Simulation summary

[r²SCAN with half a core hole] a-InGaZnO4 model prepared by cooling at 270 K/ps, O atom (neighbours Ga at 1.84 Å (which has 4 O), Zn at 1.98 Å (4 O), Zn at 2.15 Å (4 O), In at 2.20 Å (5 O)), defect-free, melt-quenched sample 2, broadened by 1 eV, energy scale aligned to the experimental peak of ZnO (remark: not checked against measurements; a learned potential made the glass): O K-edge XAS peak cross-section (1st of 4 peaks) = 1.02 Mb, O K-edge XAS peak cross-section (peak 2 of 4) = 1.15 Mb, σ_abs at the 3rd of 4 O K-edge peaks = 0.64 Mb, O K-edge absorption cross section at the 4th of 4 peaks = 0.47 Mb
[RPBE//rev-vdW-DF2] *CH2N → *HCN + *H over W(110): forward activation barrier from the adsorbed reactant = 0.45 eV
[PBEsol ΔSCF on r²SCAN+rVV10 geometries] bare Ru(0001) surface, C atom (bonded to 3 H and N; one of 6 alike) of intact adsorbed SiH(NMe2)3, adsorbed at an areal density of 0.99/nm² (remark: its lab check passed, but had no case like this; at best metastable, as a reacted form is lower): Fermi-referenced C 1s XPS binding energy calibrated to a single measured peak = 285.72 eV
[DFT-r2SCAN] Cl-for-Co substitution at the Σ5 (310)[001] STGB of fluorite CoSi2, Co-site substitution, d = 0.2 Å from the GB plane, GB area per solute 0.89 nm² (remark: not checked against measurements): energy of the segregated solute minus that of the solute on a substitutional site in bulk CoSi2 = -0.39 eV
[B3LYP-D4/C-PCM] fourth transition state in the aqueous cleavage of the Si-N bond of Si(NH2)3-NHSi(CH3)3 (a cluster model of SiCN) by HF with H3O⁺, 3 further explicit waters, etchant at 1 mol/L, its parts already together, associative path; at this point: H transfer: distance between the central Si and the leaving N = 1.859 angstrom, unsigned wavenumber of the imaginary mode = 905 1/cm
[ωB97X-D3(BJ)] transition state of the gas-phase ligand exchange Si(CH3)3(N(CH3)2) + SiH3N(CH3)2 → Si(CH3)2(N(CH3)2)2 + SiH3CH3, singlet pathway: bond-breaking Si···C distance = 2.28 angstrom, Mayer bond index of the breaking Si···C bond = 0.58, bond-breaking Si···N distance = 1.83 angstrom, Mayer bond index of the breaking Si···N bond = 0.76, d(Si–N) of the forming bond = 1.94 angstrom, Mayer bond order between the bond-forming Si and N atoms = 0.63
[optB88-vdW//rev-vdW-DF2] splitting of cyclo[CH2CH2CH2CHCH] into cyclo[CH2CH2CHCHCH] and atomic hydrogen on silicon-terminated PtSi(011) (all species adsorbed, axes b < a < c) (remark: not checked against measurements): ΔE_rxn (species adsorbed separately) = 0.01 eV
[rev-vdW-DF2//r²SCAN+rVV10] H-terminated Si(110) (one H per top Si atom) with 4.8 H per nm² replaced by Br, removal of one surface atom as SiBr2(g), lateral cell area of 1.25 nm² (remark: not checked against measurements; an upper bound): removal energy of the most easily removed site found, with surface species providing any ligands = 4.64 eV
[PBE0-D3(BJ)] gas-phase reaction TaI3 → TaI2 + I (remark: a ground state's spin is unsure): bond-breaking enthalpy at 298 K = 317.9 kJ mol⁻¹, ΔS(298 K, 1 bar) for the reaction = 109 J/(mol K)
[LAK] Ti on Hf's site in a stack of monoclinic HfO2(001) between TiN(111) electrodes, 2.8 Å from the electrode's outer plane at interface 1, at a site bonded to 6 O, 6.3×10¹³ per cm² (remark: one site in one model; not checked against measurements): formation energy at the electrode's Fermi level (against hcp Ti and hcp Hf) = 0.55 eV
[PBEsol ΔSCF on HSE06 geometries] layer of SiO2 on top of Si3N4, N atom (bonded to 3 Si at 1.70 to 1.79 Å; 3.3 Å from the defect's centre; 3.7 Å into the amorphous Si3N4 from the interface) at an N vacancy (charge 0; spin moment 1 μB; 5.8 Å into the amorphous Si3N4 from the interface) in a stack (remark: atoms' shifts narrowly missed their lab check; one small model of the interface; the mean of any spin-split line; atoms move off their sites): N 1s core-level shift (CLS) referenced to the same atom in the defect-free cell = -0.25 eV
[DFT-PBEsol] perovskite BaTiO3 with 5 Hf for Ti in 8 formula units, one quasi-random cell, stress-free, space group Amm2, pseudocubic axes a ≤ b ≤ c, single domain at 0 K and fixed strain (remark: the same calculation in r2SCAN+rVV10 missed its lab check; the cell is polar, so this may be a frozen ferroelectric's response; its symmetry isn't settled): ⟨ε_s⟩ = 62.6, static dielectric constant along a = 76.4, static permittivity ε_b = 55.7, static relative permittivity along the c axis = 55.7
[DFT-HSE06] GeSi3 (P-4m2), Er at the Ge position, chemically ordered alloy (remark: this charge state isn't settled): shortest Er–Si separation, defect charge +1 = 2.69 angstrom, distance of the Er atom from the lattice site, charge +1 = 0.93 angstrom, shortest Er–Si separation, defect charge 0 = 2.73 angstrom, distance of the Er atom from the lattice site, charge 0 = 0.84 angstrom, shortest Er–Si separation, defect charge -1 = 2.76 angstrom, distance of the Er atom from the lattice site, charge -1 = 0.93 angstrom
[optB88-vdW//rev-vdW-DF2] Co(CH2CHCH2)(CO)* dissociation into Co(CH2CHCH2)* and CO* on the Al/Co-terminated CoAl(110) surface (remark: the same calculation in rev-vdW-DF2 missed its lab check; the program warned about an electronic state): forward activation barrier from the adsorbed reactant = 0.30 eV
[r²SCAN on HSE06 geometries] alpha-Al2O3, N at the O position, charge 0, spin 1/2, about C2 symmetry, nucleus: Al with 5 O at 1.84 to 2.02 Å and 1 N at 2.02 Å, 2.02 Å from the atom with the most spin, mean of 2 alike (remark: the sign means little, as η is near 1): ²⁷Al quadrupolar coupling constant = -2.99 MHz
[DFT-r2SCAN] Mo (Im-3m), under a constant hydrostatic pressure of 8 GPa, in tension along [111], other stresses relaxed, stress and strain counted from the hydrostatic state: transverse strain along [1-10] at 1% tensile strain = -0.3 %, transverse strain along [1-10] at 2.5% tensile strain = -0.8 %, transverse strain along [1-10] at 5% tensile strain = -1.6 %, transverse strain along [1-10] at 7.5% tensile strain = -2.3 %, transverse strain along [1-10] at 10% tensile strain = -3.0 %, transverse strain along [1-10] at 12.5% tensile strain = -3.7 %